First-principles data

Pt$_{8}$Co$_{2}$Mn [C2/m] by r²SCAN → Co NQCC (absolute value) 39.7 MHz, frequency of the uppermost Co NQR line 8.34 MHz
Au$_{2}$HfSc [P4/mmm] by r²SCAN → Hf NQCC (absolute value) 483 MHz, frequency of the uppermost Hf NQR line 104 MHz